Relaxed structures from a DFT study of these cases:
- diethylzinc adsorbed on a full inhibitor layer of aniline (bound by aniline → C6H6N* + ½ H2; 4.5 per nm²) on bare TiN(100)
- the reaction ZnEt2 → ZnEt* + Et* (ZnEt2 = diethylzinc) at a full inhibitor layer of aniline (bound by aniline → C6H6N* + ½ H2; 4.5 per nm²) on bare TiN(100)
- the reaction [C6H6N]* + ZnEt2 → Et* + [C6H6N]ZnEt (ZnEt2 = diethylzinc) at a full inhibitor layer of aniline (bound by aniline → C6H6N* + ½ H2; 4.5 per nm²) on bare TiN(100)
- diethylzinc adsorbed on a full inhibitor layer of aniline (bound by aniline → C6H6N* + ½ H2; 4.5 per nm²), less one molecule per cell, on bare TiN(100)
- the reaction ZnEt2 → ZnEt* + Et* (ZnEt2 = diethylzinc) at a full inhibitor layer of aniline (bound by aniline → C6H6N* + ½ H2; 4.5 per nm²), less one molecule per cell, on bare TiN(100)
- the reaction [C6H5N]H* + ZnEt2 → [C6H5N]ZnEt* + C2H6 (ZnEt2 = diethylzinc) at a full inhibitor layer of aniline (bound by aniline → C6H6N* + ½ H2; 4.5 per nm²), less one molecule per cell, on bare TiN(100)

They can include metastable forms and reference structures, such as a clean host or a free molecule. Learned potentials proposed many of the starting structures, and made any amorphous part.

A slab (C46H52N87Ti80Zn), relaxed in r2SCAN+rVV10 with the first 80 atoms held:
266
Lattice="13.3585 0 0 0 13.3585 0 0 0 27.5" pbc="T T F"
N 0 0 6
N 6.679 0 6
Ti 4.676 0.668 6
Ti 11.355 0.668 6
N 2.672 1.336 6
N 9.351 1.336 6
Ti 0.668 2.004 6
Ti 7.347 2.004 6
N 5.343 2.672 6
N 12.023 2.672 6
Ti 3.34 3.34 6
Ti 10.019 3.34 6
N 1.336 4.008 6
N 8.015 4.008 6
Ti 6.011 4.676 6
Ti 12.691 4.676 6
N 4.008 5.343 6
N 10.687 5.343 6
Ti 2.004 6.011 6
Ti 8.683 6.011 6
N 0 6.679 6
N 6.679 6.679 6
Ti 4.676 7.347 6
Ti 11.355 7.347 6
N 2.672 8.015 6
N 9.351 8.015 6
Ti 0.668 8.683 6
Ti 7.347 8.683 6
N 5.343 9.351 6
N 12.023 9.351 6
Ti 3.34 10.019 6
Ti 10.019 10.019 6
N 1.336 10.687 6
N 8.015 10.687 6
Ti 6.011 11.355 6
Ti 12.691 11.355 6
N 4.008 12.023 6
N 10.687 12.023 6
Ti 2.004 12.691 6
Ti 8.683 12.691 6
Ti 0 0 8.112
Ti 6.679 0 8.112
N 4.676 0.668 8.112
N 11.355 0.668 8.112
Ti 2.672 1.336 8.112
Ti 9.351 1.336 8.112
N 0.668 2.004 8.112
N 7.347 2.004 8.112
Ti 5.343 2.672 8.112
Ti 12.023 2.672 8.112
N 3.34 3.34 8.112
N 10.019 3.34 8.112
Ti 1.336 4.008 8.112
Ti 8.015 4.008 8.112
N 6.011 4.676 8.112
N 12.691 4.676 8.112
Ti 4.008 5.343 8.112
Ti 10.687 5.343 8.112
N 2.004 6.011 8.112
N 8.683 6.011 8.112
Ti 0 6.679 8.112
Ti 6.679 6.679 8.112
N 4.676 7.347 8.112
N 11.355 7.347 8.112
Ti 2.672 8.015 8.112
Ti 9.351 8.015 8.112
N 0.668 8.683 8.112
N 7.347 8.683 8.112
Ti 5.343 9.351 8.112
Ti 12.023 9.351 8.112
N 3.34 10.019 8.112
N 10.019 10.019 8.112
Ti 1.336 10.687 8.112
Ti 8.015 10.687 8.112
N 6.011 11.355 8.112
N 12.691 11.355 8.112
Ti 4.008 12.023 8.112
Ti 10.687 12.023 8.112
N 2.004 12.691 8.112
N 8.683 12.691 8.112
N -0.001 0 10.242
Ti 4.691 0.662 10.228
Ti 11.353 0.659 10.228
N 9.353 1.327 10.23
Ti 0.686 2.011 10.214
Ti 7.356 1.995 10.231
N 5.345 2.68 10.238
N 12.019 2.676 10.23
Ti 3.317 3.343 10.233
Ti 9.986 3.355 10.211
N 1.339 4.016 10.24
Ti 6.061 4.693 10.224
Ti 12.723 4.688 10.228
N 4.011 5.344 10.241
N 10.686 5.346 10.243
Ti 1.978 6.041 10.228
Ti 8.646 6.008 10.219
Ti 11.377 7.339 10.231
Ti 4.682 7.352 10.223
N 2.681 8.014 10.245
N 9.354 8.009 10.238
Ti 0.688 8.67 10.234
Ti 7.343 8.676 10.247
N 12.018 9.348 10.244
N 5.335 9.363 10.247
Ti 3.294 10.01 10.237
Ti 9.981 10.031 10.217
Ti 12.733 11.33 10.225
Ti 6.047 11.364 10.24
N 10.687 12.018 10.241
Ti 1.994 12.689 10.23
Ti 8.641 12.678 10.219
N 6.673 0.004 10.262
N 2.681 1.332 10.252
N 8.018 4.002 10.255
N 6.677 6.686 10.258
N 13.355 6.685 10.262
N 1.336 10.683 10.258
N 8.011 10.678 10.259
N 4.01 12.016 10.253
Ti 0.001 0.003 12.243
Ti 9.354 1.326 12.227
Ti 5.354 2.668 12.22
Ti 12.027 2.654 12.205
Ti 4.002 5.343 12.219
Ti 10.687 5.348 12.231
Ti 9.338 8.019 12.229
Ti 5.357 9.347 12.248
Ti 12.015 9.338 12.232
Ti 3.986 12.041 12.239
Ti 10.693 12.026 12.223
N 4.655 0.674 12.34
Ti 2.662 1.364 12.291
N 0.658 1.997 12.308
N 7.358 2.006 12.315
N 10.047 3.331 12.308
N 6.014 4.671 12.344
N 12.67 4.675 12.337
N 2.017 6.011 12.345
N 8.695 6.011 12.324
N 4.682 7.338 12.27
N 0.658 8.672 12.326
N 3.335 10.038 12.345
N 10.037 10.011 12.332
N 2.001 12.707 12.342
N 8.698 12.694 12.317
N 11.357 0.665 12.383
N 3.355 3.355 12.354
Ti 1.348 4.019 12.359
N 11.331 7.349 12.356
N 7.343 8.679 12.362
N 5.996 11.363 12.362
N 12.683 11.355 12.352
Ti 8.066 3.99 12.516
Ti 6.655 6.632 12.544
Ti 13.332 6.664 12.461
Ti 2.675 8.02 12.452
Ti 1.302 10.697 12.545
Ti 8.052 10.69 12.533
Ti 6.657 13.349 12.516
H 9.93 1.87 14.274
H 5.199 8.684 14.45
N 6.7 0.249 14.491
N 1.076 3.943 14.505
N 8.221 3.954 14.49
H 0.074 4.115 14.54
N 6.577 6.667 14.528
H 9.344 8.406 14.482
N 1.311 10.611 14.519
N 8.139 10.803 14.499
H 5.165 4.374 14.604
N 13.339 6.794 14.56
C 3.142 7.949 14.562
H 11.997 10.874 14.61
H 7.242 1.088 14.684
H 3.398 2.694 14.725
H 11.639 4.667 14.705
H 3.426 6.911 14.792
H 7.105 7.485 14.837
H 0.347 7.725 14.753
H 2.279 10.502 14.806
H 7.816 11.727 14.785
H 7.778 4.784 14.878
H 4.006 9.903 14.941
H 5.43 11.31 14.89
C 4.269 8.849 15.024
C 2.557 2.097 15.059
C 1.281 2.675 15.068
C 9.464 1.998 15.248
H 2.253 8.169 15.166
C 8.646 3.122 15.489
Zn 1.56 5.561 15.542
C 9.024 8.754 15.462
H 3.748 0.407 15.599
C 2.754 0.824 15.582
C 0.21 1.932 15.582
H 12.575 2.375 15.61
C 5.333 4.831 15.575
C 11.738 5.255 15.616
C 6.04 6.05 15.64
C 12.486 6.443 15.617
C 8.417 10.019 15.585
C 0.505 10.503 15.624
C 12.466 10.674 15.568
C 6.048 13.22 15.639
C 5.378 11.988 15.733
H 10.48 0.283 16.031
C 1.693 0.105 16.111
C 0.419 0.661 16.103
H 4.581 8.667 16.06
C 9.853 1.138 16.269
H 9.76 6.993 16.412
H 12.945 0.105 16.522
H 1.864 12.492 16.546
C 9.309 7.965 16.561
H 10.626 10.796 16.648
H 6.548 1.653 16.713
H 4.416 3.223 16.653
C 4.937 4.17 16.731
C 11.697 10.656 16.723
C 6.044 0.697 16.772
C 8.298 3.367 16.838
H 10.698 3.805 16.789
C 11.19 4.764 16.797
C 12.509 7.19 16.807
H 13.048 8.128 16.818
C 6.237 6.606 16.922
C 1.067 10.248 16.895
C 8.128 10.457 16.898
C 4.745 11.62 16.914
H 6.738 7.563 17.002
H 2.137 10.075 16.964
H 4.27 10.65 16.98
H 7.676 11.433 17.035
H 7.712 4.249 17.071
H 3.303 6.314 17.196
C 2.226 6.158 17.269
H 1.78 7.139 17.462
C 9.466 1.38 17.58
C 9.012 8.414 17.843
C 5.399 0.325 17.937
C 8.701 2.517 17.851
C 5.207 4.7 17.986
C 11.286 5.48 17.981
C 11.925 6.717 17.966
C 8.423 9.666 17.997
C 0.293 10.245 18.044
C 12.278 10.461 17.971
C 4.74 12.459 18.021
C 5.842 5.937 18.068
H 2.308 4.196 18.223
H 9.765 0.709 18.375
C 1.89 5.19 18.404
H 0.811 5.068 18.521
H 9.233 7.792 18.701
H 5.407 1.001 18.785
H 8.406 2.739 18.87
H 4.895 4.177 18.881
H 10.863 5.079 18.895
H 11.99 7.316 18.868
H 11.664 10.453 18.863
H 4.235 12.163 18.932
H 6.031 6.391 19.034
H 8.185 10.037 18.988
H 0.768 10.062 19.001
H 2.286 5.533 19.368

A slab (C46H52N87Ti80Zn), relaxed in r2SCAN+rVV10 with the first 80 atoms held:
266
Lattice="13.3585 0 0 0 13.3585 0 0 0 27.5" pbc="T T F"
N 0 0 6
N 6.679 0 6
Ti 4.676 0.668 6
Ti 11.355 0.668 6
N 2.672 1.336 6
N 9.351 1.336 6
Ti 0.668 2.004 6
Ti 7.347 2.004 6
N 5.343 2.672 6
N 12.023 2.672 6
Ti 3.34 3.34 6
Ti 10.019 3.34 6
N 1.336 4.008 6
N 8.015 4.008 6
Ti 6.011 4.676 6
Ti 12.691 4.676 6
N 4.008 5.343 6
N 10.687 5.343 6
Ti 2.004 6.011 6
Ti 8.683 6.011 6
N 0 6.679 6
N 6.679 6.679 6
Ti 4.676 7.347 6
Ti 11.355 7.347 6
N 2.672 8.015 6
N 9.351 8.015 6
Ti 0.668 8.683 6
Ti 7.347 8.683 6
N 5.343 9.351 6
N 12.023 9.351 6
Ti 3.34 10.019 6
Ti 10.019 10.019 6
N 1.336 10.687 6
N 8.015 10.687 6
Ti 6.011 11.355 6
Ti 12.691 11.355 6
N 4.008 12.023 6
N 10.687 12.023 6
Ti 2.004 12.691 6
Ti 8.683 12.691 6
Ti 0 0 8.112
Ti 6.679 0 8.112
N 4.676 0.668 8.112
N 11.355 0.668 8.112
Ti 2.672 1.336 8.112
Ti 9.351 1.336 8.112
N 0.668 2.004 8.112
N 7.347 2.004 8.112
Ti 5.343 2.672 8.112
Ti 12.023 2.672 8.112
N 3.34 3.34 8.112
N 10.019 3.34 8.112
Ti 1.336 4.008 8.112
Ti 8.015 4.008 8.112
N 6.011 4.676 8.112
N 12.691 4.676 8.112
Ti 4.008 5.343 8.112
Ti 10.687 5.343 8.112
N 2.004 6.011 8.112
N 8.683 6.011 8.112
Ti 0 6.679 8.112
Ti 6.679 6.679 8.112
N 4.676 7.347 8.112
N 11.355 7.347 8.112
Ti 2.672 8.015 8.112
Ti 9.351 8.015 8.112
N 0.668 8.683 8.112
N 7.347 8.683 8.112
Ti 5.343 9.351 8.112
Ti 12.023 9.351 8.112
N 3.34 10.019 8.112
N 10.019 10.019 8.112
Ti 1.336 10.687 8.112
Ti 8.015 10.687 8.112
N 6.011 11.355 8.112
N 12.691 11.355 8.112
Ti 4.008 12.023 8.112
Ti 10.687 12.023 8.112
N 2.004 12.691 8.112
N 8.683 12.691 8.112
N 0 0.01 10.244
Ti 4.691 0.656 10.227
Ti 11.349 0.656 10.235
N 9.354 1.333 10.241
Ti 0.689 2.038 10.217
Ti 7.356 1.985 10.229
N 5.341 2.677 10.24
N 12.014 2.676 10.241
Ti 3.309 3.348 10.225
Ti 9.987 3.369 10.236
Ti 6.057 4.687 10.233
Ti 12.721 4.68 10.219
N 4.008 5.342 10.244
Ti 1.964 5.995 10.229
Ti 8.645 6.003 10.221
N 13.357 6.688 10.249
Ti 4.694 7.334 10.222
Ti 11.376 7.329 10.227
N 2.675 8.005 10.242
N 9.357 8.012 10.244
Ti 0.678 8.692 10.232
Ti 7.347 8.675 10.227
N 12.017 9.349 10.238
N 5.338 9.358 10.241
Ti 3.309 10.031 10.224
Ti 9.991 10.047 10.223
Ti 12.723 11.341 10.221
Ti 6.051 11.368 10.236
N 4.014 12.021 10.246
N 10.689 12.024 10.242
Ti 1.991 12.681 10.231
Ti 8.652 12.679 10.221
N 6.677 0 10.259
N 2.677 1.331 10.251
N 1.336 4.011 10.25
N 8.015 3.999 10.258
N 10.685 5.347 10.25
N 6.676 6.684 10.26
N 1.337 10.686 10.257
N 8.014 10.68 10.257
Ti 9.356 1.331 12.239
Ti 5.359 2.651 12.217
Ti 12.027 2.668 12.222
Ti 3.996 5.35 12.235
Ti 2.657 8.033 12.238
Ti 9.351 8.018 12.228
Ti 5.351 9.338 12.218
Ti 12.037 9.342 12.226
Ti 3.992 12.033 12.241
Ti 13.351 13.356 12.233
N 4.655 0.669 12.335
Ti 2.662 1.348 12.284
N 0.658 1.994 12.304
N 7.348 1.98 12.306
N 3.365 3.344 12.319
N 6.007 4.675 12.337
N 12.674 4.675 12.318
Ti 10.678 5.367 12.273
N 8.692 6.02 12.327
N 4.648 7.35 12.328
N 11.347 7.362 12.315
N 0.672 8.689 12.336
N 7.347 8.678 12.325
N 3.357 10.018 12.338
N 10.031 10 12.313
N 12.681 11.362 12.345
Ti 10.689 12.039 12.256
N 1.999 12.703 12.348
N 8.706 12.69 12.323
N 11.361 0.675 12.389
N 10.028 3.342 12.354
N 2.01 6.012 12.364
Ti 13.355 6.651 12.394
N 6.012 11.349 12.356
Ti 8.032 3.988 12.513
Ti 6.658 6.675 12.502
Ti 1.352 10.69 12.52
Ti 8.05 10.678 12.517
Ti 6.666 13.342 12.541
Ti 1.339 4.011 12.631
H 10.777 11.013 14.188
H 9.896 2.087 14.425
H 4.934 4.74 14.439
H 3.062 8.662 14.384
N 6.638 0.18 14.507
H 3.468 2.225 14.542
N 1.291 3.754 14.466
N 7.9 3.882 14.48
N 13.302 6.69 14.532
N 6.574 6.869 14.498
N 1.36 10.73 14.511
N 8.141 10.671 14.506
H 11.216 5.008 14.648
H 5.223 11.248 14.588
H 7.17 1 14.792
H 7.207 4.552 14.803
H 0.57 7.458 14.78
H 7.188 7.613 14.821
H 7.227 10.555 14.938
H 0.96 11.584 14.89
C 2.593 1.775 15.006
C 1.407 2.54 15.092
C 11.016 6.007 15.053
C 12.053 6.954 15.115
C 10.387 11.347 15.145
C 2.504 8.743 15.317
C 9.447 2.248 15.402
C 5.009 5.232 15.406
C 9.032 11.101 15.448
C 8.424 3.203 15.549
C 5.863 6.35 15.549
C 1.675 9.865 15.523
C 5.332 11.751 15.545
H 3.653 0.028 15.645
H 9.006 5.536 15.599
C 6.058 12.961 15.608
C 2.719 0.568 15.687
Zn 0.62 5.138 15.681
C 9.791 6.271 15.657
C 0.34 1.996 15.838
C 11.818 8.155 15.788
H 12.335 11.856 15.83
H 12.775 2.562 15.916
H 12.618 8.883 15.86
H 3.407 6.992 16.131
C 11.3 11.715 16.12
H 10.751 0.846 16.336
H 3.707 3.815 16.345
C 9.583 7.457 16.348
C 2.773 7.842 16.337
C 10.608 8.391 16.422
C 1.674 0.076 16.452
C 0.481 0.796 16.515
C 9.975 1.583 16.496
C 4.347 4.678 16.496
H 4.219 10.258 16.603
C 4.764 11.191 16.685
C 5.974 6.896 16.848
C 1.171 10.041 16.831
C 8.647 11.28 16.797
C 6.161 0.223 16.87
H 6.71 1.156 16.946
C 7.979 3.47 16.863
H 8.647 7.632 16.86
H 7.197 4.209 17.011
H 6.57 7.792 16.987
H 10.472 9.305 16.985
H 0.504 10.872 17.026
H 1.815 12.526 17.021
H 13.016 0.437 17.122
H 7.614 11.102 17.075
C 10.905 11.87 17.442
H 11.803 3.893 17.582
C 0.387 4.924 17.616
C 2.265 8.04 17.614
C 9.522 1.855 17.781
C 4.508 5.209 17.769
C 9.564 11.653 17.762
H 0.993 4.062 17.914
H 11.69 5.617 17.877
C 5.325 6.328 17.929
C 1.468 9.155 17.85
C 4.878 11.822 17.918
C 8.526 2.814 17.952
C 5.578 13.026 17.994
C 12.298 4.732 18.08
H 0.818 5.794 18.118
H 11.617 12.15 18.21
H 2.691 2.17 18.266
H 2.491 7.337 18.404
H 9.941 1.333 18.632
H 3.996 4.768 18.614
H 1.052 9.326 18.837
H 4.423 11.387 18.8
H 9.228 11.77 18.786
H 5.674 0.182 18.945
H 8.166 3.052 18.946
H 5.444 6.776 18.909
H 12.238 4.537 19.158
H 0.417 2.013 19.337
C 2.579 2.191 19.353
H 1.263 0.471 19.481
H 2.6 3.235 19.671
C 1.283 1.52 19.786
H 3.451 1.692 19.782
H 1.159 1.552 20.87

A slab (C44H46N87Ti80Zn), relaxed in r2SCAN+rVV10 with the first 80 atoms held:
258
Lattice="13.3585 0 0 0 13.3585 0 0 0 27.5" pbc="T T F"
N 0 0 6
N 6.679 0 6
Ti 4.676 0.668 6
Ti 11.355 0.668 6
N 2.672 1.336 6
N 9.351 1.336 6
Ti 0.668 2.004 6
Ti 7.347 2.004 6
N 5.343 2.672 6
N 12.023 2.672 6
Ti 3.34 3.34 6
Ti 10.019 3.34 6
N 1.336 4.008 6
N 8.015 4.008 6
Ti 6.011 4.676 6
Ti 12.691 4.676 6
N 4.008 5.343 6
N 10.687 5.343 6
Ti 2.004 6.011 6
Ti 8.683 6.011 6
N 0 6.679 6
N 6.679 6.679 6
Ti 4.676 7.347 6
Ti 11.355 7.347 6
N 2.672 8.015 6
N 9.351 8.015 6
Ti 0.668 8.683 6
Ti 7.347 8.683 6
N 5.343 9.351 6
N 12.023 9.351 6
Ti 3.34 10.019 6
Ti 10.019 10.019 6
N 1.336 10.687 6
N 8.015 10.687 6
Ti 6.011 11.355 6
Ti 12.691 11.355 6
N 4.008 12.023 6
N 10.687 12.023 6
Ti 2.004 12.691 6
Ti 8.683 12.691 6
Ti 0 0 8.112
Ti 6.679 0 8.112
N 4.676 0.668 8.112
N 11.355 0.668 8.112
Ti 2.672 1.336 8.112
Ti 9.351 1.336 8.112
N 0.668 2.004 8.112
N 7.347 2.004 8.112
Ti 5.343 2.672 8.112
Ti 12.023 2.672 8.112
N 3.34 3.34 8.112
N 10.019 3.34 8.112
Ti 1.336 4.008 8.112
Ti 8.015 4.008 8.112
N 6.011 4.676 8.112
N 12.691 4.676 8.112
Ti 4.008 5.343 8.112
Ti 10.687 5.343 8.112
N 2.004 6.011 8.112
N 8.683 6.011 8.112
Ti 0 6.679 8.112
Ti 6.679 6.679 8.112
N 4.676 7.347 8.112
N 11.355 7.347 8.112
Ti 2.672 8.015 8.112
Ti 9.351 8.015 8.112
N 0.668 8.683 8.112
N 7.347 8.683 8.112
Ti 5.343 9.351 8.112
Ti 12.023 9.351 8.112
N 3.34 10.019 8.112
N 10.019 10.019 8.112
Ti 1.336 10.687 8.112
Ti 8.015 10.687 8.112
N 6.011 11.355 8.112
N 12.691 11.355 8.112
Ti 4.008 12.023 8.112
Ti 10.687 12.023 8.112
N 2.004 12.691 8.112
N 8.683 12.691 8.112
N 0 0.01 10.244
Ti 4.693 0.655 10.226
Ti 11.348 0.657 10.234
N 9.354 1.332 10.241
Ti 0.688 2.039 10.216
Ti 7.356 1.986 10.229
N 5.34 2.677 10.241
N 12.014 2.676 10.24
Ti 3.309 3.349 10.225
Ti 9.986 3.367 10.235
Ti 6.056 4.688 10.234
Ti 12.722 4.681 10.219
N 4.009 5.342 10.243
Ti 1.965 5.993 10.229
Ti 8.645 6.002 10.223
N 0 6.689 10.248
Ti 4.695 7.333 10.222
Ti 11.376 7.329 10.228
N 2.676 8.004 10.243
N 9.357 8.01 10.245
Ti 0.678 8.693 10.233
Ti 7.348 8.675 10.227
N 12.017 9.349 10.239
N 5.338 9.358 10.241
Ti 3.311 10.032 10.224
Ti 9.993 10.046 10.222
Ti 12.723 11.34 10.222
Ti 6.051 11.368 10.236
N 4.014 12.021 10.245
N 10.689 12.024 10.241
Ti 1.991 12.679 10.23
Ti 8.652 12.679 10.221
N 6.678 0.001 10.259
N 2.678 1.329 10.251
N 1.336 4.011 10.25
N 8.015 3.999 10.258
N 10.685 5.346 10.253
N 6.677 6.684 10.26
N 1.337 10.686 10.257
N 8.014 10.679 10.256
Ti 13.352 -0.001 12.232
Ti 9.356 1.33 12.238
Ti 5.357 2.652 12.217
Ti 12.026 2.669 12.221
Ti 3.996 5.348 12.234
Ti 2.661 8.032 12.237
Ti 9.353 8.015 12.229
Ti 5.35 9.34 12.218
Ti 12.035 9.344 12.229
Ti 3.993 12.033 12.24
N 4.655 0.668 12.336
Ti 2.665 1.345 12.276
N 0.659 1.993 12.302
N 7.349 1.981 12.309
N 3.364 3.342 12.323
N 6.006 4.676 12.339
N 12.674 4.674 12.318
Ti 10.679 5.364 12.273
N 8.692 6.02 12.331
N 4.649 7.349 12.329
N 11.347 7.36 12.319
N 0.673 8.691 12.34
N 7.348 8.679 12.326
N 3.358 10.018 12.339
N 10.031 10.002 12.315
N 12.682 11.361 12.346
Ti 10.689 12.039 12.253
N 1.999 12.705 12.348
N 8.706 12.69 12.323
N 11.361 0.675 12.388
N 10.027 3.342 12.356
N 2.011 6.011 12.363
Ti -0.001 6.652 12.389
N 6.012 11.349 12.355
Ti 8.029 3.988 12.516
Ti 6.657 6.678 12.504
Ti 1.353 10.69 12.522
Ti 8.051 10.676 12.514
Ti 6.666 13.343 12.541
Ti 1.336 4.004 12.633
H 10.769 11.056 14.185
H 9.88 2.09 14.437
H 3.043 8.655 14.414
N 6.638 0.178 14.509
N 1.273 3.729 14.461
N 7.887 3.888 14.484
H 4.922 4.761 14.465
N 13.333 6.691 14.529
N 6.576 6.88 14.502
N 8.138 10.675 14.503
N 1.376 10.757 14.513
H 3.459 2.223 14.586
H 5.184 11.269 14.572
H 11.296 4.969 14.717
H 7.181 0.989 14.798
H 7.208 4.572 14.806
H 0.59 7.473 14.76
H 7.199 7.619 14.82
H 7.225 10.545 14.935
H 0.994 11.622 14.888
C 2.591 1.782 15.071
C 1.393 2.529 15.114
C 11.074 5.972 15.096
C 12.081 6.952 15.104
C 10.375 11.38 15.144
C 2.486 8.76 15.344
C 9.43 2.255 15.413
C 5.007 5.257 15.429
C 9.024 11.111 15.446
C 1.674 9.896 15.534
C 5.325 11.749 15.536
C 8.402 3.206 15.554
C 5.865 6.374 15.558
C 6.072 12.945 15.608
Zn 0.689 5.156 15.67
H 9.088 5.465 15.697
C 9.849 6.226 15.704
C 11.812 8.182 15.711
H 12.591 8.937 15.739
H 3.681 0.093 15.807
C 2.735 0.614 15.813
H 12.317 11.908 15.83
C 0.321 1.99 15.859
H 12.744 2.54 15.898
C 11.285 11.749 16.121
H 3.357 7.002 16.185
C 9.613 7.436 16.342
H 10.749 0.874 16.356
H 3.717 3.844 16.389
C 2.734 7.865 16.376
C 10.605 8.408 16.351
C 9.967 1.605 16.513
C 4.359 4.707 16.528
C 1.693 0.14 16.594
C 0.48 0.83 16.598
H 4.22 10.246 16.588
C 4.781 11.169 16.677
C 1.164 10.095 16.836
C 8.64 11.267 16.799
C 6.219 0.175 16.883
C 7.951 3.473 16.868
C 5.985 6.93 16.853
H 8.679 7.603 16.863
H 10.449 9.339 16.876
H 6.789 1.093 16.968
H 7.163 4.205 17.011
H 6.582 7.827 16.981
H 0.514 10.942 17.016
H 7.612 11.066 17.078
H 13.013 0.479 17.208
H 1.844 12.621 17.208
C 10.891 11.88 17.446
C 0.616 5.001 17.624
C 2.216 8.082 17.646
C 9.515 1.884 17.796
C 4.537 5.242 17.799
C 9.554 11.64 17.766
H 0.539 3.935 17.865
C 5.35 6.365 17.944
C 1.437 9.214 17.866
C 4.94 11.766 17.922
C 8.507 2.831 17.96
H 1.595 5.318 17.998
H 11.871 5.448 18.002
C 5.659 12.959 18.009
H 12.92 6.85 18.111
H 11.601 12.158 18.216
C 12.862 5.78 18.325
H 2.415 7.381 18.444
H 9.942 1.374 18.651
H 4.041 4.801 18.654
H 1.016 9.4 18.847
H 4.506 11.314 18.805
H 9.219 11.736 18.793
H 5.479 6.818 18.921
H 5.79 0.087 18.969
H 8.143 3.072 18.953
H 12.902 5.663 19.414
